Computed values

Be3Al2P4 in I-42m by r2SCAN => modulus of rigidity (G) 61 GPa, Young's modulus 150 GPa
LuCuSeS in P3m1 by PBEsol => modulus of rigidity (G) 32 GPa, Young's modulus 86 GPa
FeIr2 in Immm by r2SCAN => modulus of rigidity (G) 140 GPa, Young's modulus 359 GPa
TaNbC in P3m1 by PBEsol => modulus of rigidity (G) 119 GPa, Young's modulus 308 GPa
Eu2Co17 in R-3m by r2SCAN => modulus of rigidity (G) 62 GPa, Young's modulus 162 GPa
Sc2ZrC in R-3m by r2SCAN => modulus of rigidity (G) 31 GPa, Young's modulus 82 GPa
LiC32O4N2H33 in P1 by r²SCAN+D4 => modulus of rigidity (G) 5 GPa, Young's modulus 14 GPa
ScMnP in Pnma by r2SCAN => modulus of rigidity (G) 89 GPa, Young's modulus 212 GPa
SrLa2Co2O6 in C2/m by r²SCAN+U => modulus of rigidity (G) 54 GPa, Young's modulus 138 GPa
La5IrAs4 in I4/m by r²SCAN+rVV10 => modulus of rigidity (G) 43 GPa, Young's modulus 108 GPa
Mg3CdTe4 in P-43m by r²SCAN+rVV10 => modulus of rigidity (G) 13 GPa, Young's modulus 36 GPa
LaCo2Ge2 in I4/mmm by PBEsol => modulus of rigidity (G) 67 GPa, Young's modulus 171 GPa
NiIrGe2 in Pmc2_1 by r2SCAN => modulus of rigidity (G) 79 GPa, Young's modulus 205 GPa
Ti2Mo2Tc2Al in R-3m by r2SCAN => modulus of rigidity (G) 75 GPa, Young's modulus 198 GPa
CdInBr3 in Pnma by r²SCAN+rVV10 => modulus of rigidity (G) 10 GPa, Young's modulus 27 GPa
La3OsIr2In3 in P-62m by r2SCAN => modulus of rigidity (G) 26 GPa, Young's modulus 73 GPa
Zr3O3N2 in P-1 by r2SCAN => modulus of rigidity (G) 67 GPa, Young's modulus 174 GPa
Ta5PtZn2 in P-4m2 by r2SCAN => modulus of rigidity (G) 91 GPa, Young's modulus 238 GPa
Na3AuAl4Si8O24 in P2 by r2SCAN => modulus of rigidity (G) 83 GPa, Young's modulus 209 GPa
Ti9C4O2 in P-3c1 by r2SCAN => modulus of rigidity (G) 100 GPa, Young's modulus 258 GPa
Zr2Ru9AlC3 in Pmmm by r2SCAN => modulus of rigidity (G) 163 GPa, Young's modulus 409 GPa
Ni3In2Ge in P6/mmm by r2SCAN => modulus of rigidity (G) 53 GPa, Young's modulus 139 GPa
BaIrSi in Cmce by r2SCAN => modulus of rigidity (G) 25 GPa, Young's modulus 68 GPa
Na4Li3Ba8AgTe8F8 in Pmm2 by r²SCAN+rVV10 => modulus of rigidity (G) 21 GPa, Young's modulus 54 GPa
HgF2 in P63mc by r²SCAN+rVV10 => modulus of rigidity (G) 16 GPa, Young's modulus 46 GPa
KAcTe2 in R-3m by r²SCAN+rVV10 => modulus of rigidity (G) 16 GPa, Young's modulus 41 GPa
Y5Nb2O12 in C2/m by r2SCAN => modulus of rigidity (G) 73 GPa, Young's modulus 189 GPa
Hf2TiO3N2 in Cmc2_1 by r2SCAN => modulus of rigidity (G) 80 GPa, Young's modulus 210 GPa
Ni3RhAs4Se4 in P1 by r2SCAN => modulus of rigidity (G) 63 GPa, Young's modulus 157 GPa
MgBe3TeSe3 in Pmn2_1 by r2SCAN => modulus of rigidity (G) 34 GPa, Young's modulus 88 GPa
ThB2C in R-3m by r2SCAN => modulus of rigidity (G) 131 GPa, Young's modulus 318 GPa
Mn5SiB2 in I4/mcm by r2SCAN => modulus of rigidity (G) 135 GPa, Young's modulus 318 GPa